Crystal	Symmetry	Case	Functional	Remark	Result
amorphous Al2O3	-	reaction Al-O + H2O → Al-OH + H-O of one molecule with one Al-O bond, at one 1.78 Å bond picked as typical, with the attacked Al bonded to 5 O, and the leaving O to 3 Al at angles of 129° and 136° to the bond	transition-state theory on r2SCAN+rVV10	not checked against measurements; a learned potential made the glass; other bonds change too; includes the molecule's move from another atom, where it may react more easily; rough, as the saddle's unstable mode wasn't resolved; the attacked bond doesn't fully break; a higher saddle may lie on the way; no tunnelling or back reaction	log10 of the frequency factor in s⁻¹ at 25 °C, zero-point term included 13.8; log10 of the frequency factor in s⁻¹ at 400 °C, zero-point term included 13.1; log10 of the frequency factor in s⁻¹ at 900 °C, zero-point term included 12.8
the reaction RuH(PF2)2(PF3)* → Ru(PF2)2(PF3)* + H* on Ru(0001)	-	-	harmonic transition-state theory on rev-vdW-DF2	this method missed its lab check on barriers	log10(kf/s⁻¹) at 200 °C 11.0; log10(kf/s⁻¹) at 300 °C 11.4; log10(kf/s⁻¹) at 400 °C 11.6
a-In–Ga–Zn–O with cation ratio In:Ga:Zn = 2:1:1	-	O atom (bonded to 2 In, 1 Ga and 1 Zn; 3.49 Å from the defect) at an O vacancy (charge +2; the missing O was bonded to 2 Ga and 1 Zn; nearest metals Zn at 2.0 Å, Ga at 2.2 Å, Ga at 2.3 Å, Ga at 2.5 Å and Ga at 3.3 Å)	LAK on r2SCAN geometries	such values missed their lab check; a learned potential made the glass	oxygen-17 quadrupolar coupling C_Q 2.14 MHz
the gas-phase dissociative ionization e⁻ + GeCl2(NMe2)2 → GeCl2(NMe2)⁺ + NMe2 + 2 e⁻	-	-	ωB97M-V//ωB97X-D3(BJ)	not checked against measurements	thermodynamic energy threshold E_thr at 0 K 10.37 eV
gaseous BH(NH2)2	-	name: diaminoborane	ωB97M-V without VV10//ωB97X-D3(BJ)	not checked against measurements	mean electronic polarisability at zero frequency 5.24 Å3
interstitial N in a stack of monoclinic HfO2(010) between Mo(110) electrodes	-	1.4 Å from the electrode's outer plane at interface 1, 9.4×10¹³ per cm²	LAK	one site in one model; not checked against measurements	E_form (EF = electrode Fermi level, μ referenced to molecular N2) -2.62 eV
the gas-phase dissociative ionization e⁻ + PH2(OSiMe3) → PH(OSiMe3)⁺ + H + 2 e⁻	-	-	CCSD(T)//ωB97X-D3(BJ)	not checked against measurements	thermodynamic energy threshold E_thr at 0 K 10.68 eV
amorphous InGaZnO4 with a surface OH density of 6.9 nm⁻²	-	Al atom (in C2H6Al; bonded to 2 C, and to 2 O of the surface) of the adsorbed product of the step O-H* + AlMe3 → O-AlMe2* + CH4, adsorbed at an areal density of 0.86/nm²	r2SCAN ΔSCF on r2SCAN+rVV10 geometries	not checked against measurements; one small patch, and a learned potential made the glass; the surface is metastable, as it has a lower form; the product may have lower forms	Al 2p3/2 core-level shift vs. Al bonded to 3 C in gas-phase Al(CH3)3 -1.84 eV; initial-state part of the Al 2p3/2 shift (relative to Al bonded to 3 C in gaseous AlMe3) -0.73 eV; final-state (screening) part of the Al 2p3/2 shift (relative to Al bonded to 3 C in gaseous AlMe3) -1.11 eV
FSG dielectric (SiOF) with [F] = 7 at.% (Si36F8O68)	-	reaction Si-F + NH3 → Si-NH2 + HF of one molecule with one Si-F bond, at one 1.58 Å bond picked for a low transition state, with the attacked Si bonded to F at 1.58, O at 1.60, O at 1.61 and O at 1.62 Å, and the leaving F to Si at 1.58 Å, the 2nd of 2 such	r2SCAN+rVV10	barely checked against measurements; the glass is a bond-switching model; other bonds change too; probably about 0.2 eV too low, to judge by coupled cluster on molecules; the highest of 2 saddles	TS energy (relative to the isolated molecule and bare glass) 0.46 eV; activation energy relative to the molecule's lowest-energy state next to the bond 0.99 eV
the aqueous cleavage of the B-F bond of [B(OH)2F-F]⁻ by acid hydrolysis with H3O⁺	-	3 further explicit waters, etchant at 1 mol/L, dissociative path	DLPNO-CCSD(T)/CBS//B3LYP-D4 plus ωB97M-V/SMD solvation	this method missed its lab check	activation free energy at 25 °C (largest rise from the reactants or any earlier minimum) 53.0 kJ mol⁻¹; log10 of the Eyring rate constant per bond (s⁻¹) at 25 °C and 1 M etchant 3.5
gas-phase reaction Pb(NEt2)2 → Pb(NEt2) + NEt2	-	-	CCSD(T)//PBE0-D3(BJ)	not checked against measurements	bond dissociation enthalpy, ΔH_298 189.8 kJ mol⁻¹
amorphous In-Ga-Zn oxide (In:Ga:Zn = 1:1:4)	-	O atom (bonded to 1 Ga and 3 Zn at 1.85 to 2.42 Å), defect-free, quenched sample 4	HSE06 on r2SCAN geometries	such values missed their lab check; a learned potential made the glass	oxygen-17 quadrupolar coupling C_Q 2.69 MHz
gas-phase oxidative addition of NH3 to RhCl(PF3)2 to form RhH(NH2)Cl(PF3)2	-	-	PBE0-D3(BJ)//ωB97X-D3(BJ)	the same calculation in ωB97M-V missed its lab check on activation energies	Δ‡H at 298 K (singlet PES, referenced to separated reactants) 44.9 kJ mol⁻¹
W	Im-3m	interstitial boron at a coherent (112) twin boundary	r2SCAN meta-GGA	not checked against measurements; may not be converged with the cell's size	segregation energy at the lowest-energy site in the fault (negative = bound) -1.667 eV
La3Cu4P4O2	I4/mmm	geometry optimized at the r²SCAN level	r2SCAN + SOC	-	average carrier speed at the Fermi level 4.83 ×10⁵ m/s
gas-phase dissociation Si(OMe)2(OEt)⁺ → Si(OMe)(OEt) + OCH3⁺ (rearranged)	-	-	ωB97M-V//ωB97X-D3(BJ)	not checked against measurements	ΔE of dissociation at 0 K 3.93 eV